DFT results

| crystal | system | method | remark | N$_{broken}$ (back bonds, per cell) |
|---|---|---|---|---|
| bromine-modified β-Si$_3$N$_4$(10$\bar{1}$0), obtained from the clean surface by replacing 2.3 N/nm² with 3 Br apiece | lateral cell area of 1.32 nm² | r2SCAN+rVV10 | a rebuilt layer, which a real surface needn't reach | 6 |
| initially unpassivated 4H-SiC(11$\bar{2}$0) with 7.5 nm⁻² adsorbed Cl | lateral cell area of 1.07 nm² | r2SCAN+rVV10 | - | 0 |
| clean Rh(111) surface after uptake of 1.3 F atoms/nm² | lateral cell area of 0.75 nm² | r2SCAN+rVV10 | its electronic state is in doubt; r2SCAN+rVV10's magnetism here may be an artefact | 0 |
| (110) surface of rutile SnO$_2$, bare before adsorption, with 14.0 H per square nanometre | lateral cell area of 1.29 nm² | r2SCAN+rVV10 | a rebuilt layer, which a real surface needn't reach; electrons probably enter the slab's conduction band, so it's sensitive to the cell and method; sensitive to the slab's thickness | 23 |
| initially bare Si(111)-(2×2) adatom–rest-atom surface after adsorption of 7.8 HBr per nm² | lateral cell area of 1.53 nm² | r2SCAN+rVV10 | a rebuilt layer, which a real surface needn't reach | 12 |
| GaN(10$\bar{1}$0) with one OH on each top Ga and one H on each top N, after adsorption of 1.0 HCl per nm² | lateral cell area of 0.99 nm² | r2SCAN+rVV10 | a rebuilt layer, which a real surface needn't reach | 6 |
| initially clean ZrN(100) with 2.4 nm⁻² N exchanged for O | lateral cell area of 0.84 nm² | r2SCAN+rVV10 | - | 0 |
| initially bare Au(100), after adsorbing 17.8 S per nm² | 1.34 nm² cell | r2SCAN+rVV10 | a rebuilt layer, which a real surface needn't reach | 150 |